DFT results

Q: What does PBE+D3 give for the Ga5P4As(11-20) surface [No. 160] (5.8 Å film) (remark: doubtful: it includes the strain energy of another functional's geometry)?
A: The surface energy σ is 0.95 J m⁻².

Q: What does PBEsol give for Ru2Co2Pt3Ge2Si2 [No. 156]?
A: The density ρ is 11.59 g/cc, the average nearest-neighbor distance ⟨d_NN⟩ is 2.437 Å, the a is 4.085 Å, the lattice parameter c is 10.97 Å, the Co–neighbour distance averaged over the 11 closest atoms is 2.711 Å and the Pt–neighbour distance averaged over the 11 closest atoms is 2.691 Å.